Computed values

- NdOsGeSi₂ (space group I4mm, no. 107): r²SCAN formation energy from the elements -0.6 eV per atom
- Au₂TlAl₃ (space group R3̄m, no. 166): r²SCAN formation energy from the elements -0.3 eV per atom
- CaLa₃Ga₄ (space group Pmmn, no. 59): PBEsol formation energy from the elements -0.6 eV per atom
- rhodium(III) oxide (space group Ia3̄, no. 206): r²SCAN formation energy from the elements -0.8 eV per atom [experiment: Rh2O3 (phase not stated): formation enthalpy = -383 kJ/mol (298 K)]
- Rb2BaMo2O8 (space group R-3m): r²SCAN+rVV10 formation energy from the elements -2.5 eV per atom
- RuAl₆ (space group Cmcm, no. 63): r²SCAN formation energy from the elements -0.3 eV per atom
- rhombohedral perovskite cesium germanium bromide: HSE06+D3 formation energy from the elements -1.2 eV per atom
- Ni2Ga2Al (space group P-3m1): r²SCAN formation energy from the elements -0.5 eV per atom
- Ba₅Bi₃ (space group P6₃/mcm, no. 193): r²SCAN+rVV10 formation energy from the elements -1.2 eV per atom
- Ti₂FeCo₃ (space group R3̄m, no. 166): r²SCAN formation energy from the elements -0.2 eV per atom
- ordered Sn₀.₅Ge₀.₅F₃ (space group R3̄, no. 148): r²SCAN formation energy from the elements -2.4 eV per atom
- Ba₂Th₃CSb₃ (space group P6₃/mcm, no. 193): r²SCAN formation energy from the elements -0.9 eV per atom
- NaHoTi₂O₆ (space group P2₁/m, no. 11): r²SCAN formation energy from the elements -3.3 eV per atom
- Re₄TcC₃ (space group P6̄m2, no. 187): PBEsol formation energy from the elements -0.1 eV per atom
- LaNiNH₂ (space group P4/mmm, no. 123): r²SCAN formation energy from the elements -0.7 eV per atom
- Zn₁₆IrP₇N₂₄ (space group Pm, no. 6): r²SCANh formation energy from the elements -0.4 eV per atom
- GdYGa₁₈B₄N₂₄ (space group P1, no. 1): r²SCAN formation energy from the elements -0.7 eV per atom
- LiIrPd₃Zn₃ (space group R3̄m, no. 166): r²SCAN formation energy from the elements -0.5 eV per atom
- trivanadium heptoxide (space group C2, no. 5): r²SCAN formation energy from the elements -2.5 eV per atom [experiment: V3O7 (C2/c): formation enthalpy = -2327.9 kJ/mol (298 K)]
- La₂MgS₄ (space group Fd3̄m, no. 227): HSE06 formation energy from the elements -2.1 eV per atom
- Nb₄PS₉ (space group P3m1, no. 156): r²SCAN+rVV10 formation energy from the elements -0.9 eV per atom
- ordered Zr₀.₅Ti₀.₅In (space group I4/mmm, no. 139): r²SCAN formation energy from the elements -0.3 eV per atom
- VCrFeCo₃ (space group P3m1, no. 156): r²SCAN formation energy from the elements -0.1 eV per atom
- Nb₃W₂SiB₂ (space group Fmm2, no. 42): r²SCAN formation energy from the elements -0.6 eV per atom
- RbAl₅CSe₆ (space group F4̄3m, no. 216): r²SCAN+rVV10 formation energy from the elements -1.0 eV per atom
- Y₃BiN₂ (space group I4/mmm, no. 139): r²SCAN formation energy from the elements -1.6 eV per atom
- Li₃AlHfO₅ (space group Cm, no. 8): r²SCAN formation energy from the elements -2.9 eV per atom
- Zr4Ge4Sb3As (space group P4mm): r²SCAN formation energy from the elements -0.7 eV per atom
- Ti₂Mo₂GeC₃ (space group P6₃/mmc, no. 194): r²SCAN formation energy from the elements -0.6 eV per atom
- SrLaPrCo₂ThO₈ (space group P4mm, no. 99): r²SCAN+U formation energy from the elements -3.0 eV per atom
- Li₃Sr₂SbO₆ (space group Fddd, no. 70): r²SCAN formation energy from the elements -2.3 eV per atom
- Hf₂GaAs₃ (space group P4̄m2, no. 115): r²SCAN+rVV10 formation energy from the elements -0.8 eV per atom